Computed values

Crystal; Case; Theory; Remark; log₁₀ of the net reaction rate per surface site (s⁻¹) at 150 °C, side reactions ignored; log₁₀ of the net reaction rate per surface site (s⁻¹) at 250 °C, side reactions ignored; log₁₀ of the net reaction rate per surface site (s⁻¹) at 350 °C, side reactions ignored; log₁₀ of the net reaction rate per surface site (s⁻¹) at 450 °C, side reactions ignored
amorphous Si3N4 with 4.3 NH2 and 4.3 NH per nm²; reaction imidazole → N2C3H3* + H* (by N-H scission, opening one of the surface's Si-N bonds), 1.16 nm² cell, gas at 10 Pa; transition-state theory on optB88-vdW//r2SCAN+rVV10; "r2SCAN+rVV10 missed its lab check on sticking probabilities; its edge-sharing tetrahedra may be unusually reactive; one patch of a glass that a learned potential made; the product can fall back, so it assumes a further step that takes 1 s; the slab has a lower form"; -4.7; -6.3; -7.3; -8.1